{"compound": "Ga2In3P2As3", "space_group": "#5", "method": "DFT (r2SCAN)", "density [g/cm3]": 5.126, "average distance from each atom to its closest neighbor [Å]": 2.452, "cell parameter a [Å]": 13.05, "unit-cell edge length b [Å]": 5.854, "cell parameter along the c axis [Å]": 9.208, "cell angle beta (conventional cell) [deg]": 134.8}
{"compound": "FeO", "space_group": "#131", "method": "DFT (PBEsol)", "remark": "not the ground state", "density [g/cm3]": 6.133, "average distance from each atom to its closest neighbor [Å]": 1.887, "cell parameter a [Å]": 2.736, "cell parameter along the c axis [Å]": 5.198, "average nearest-neighbor distance at the 4-coordinate Fe site [Å]": 1.887, "lab value": "FeO (cubic, Fm-3m): density 5700 kg/m³ (298 K)"}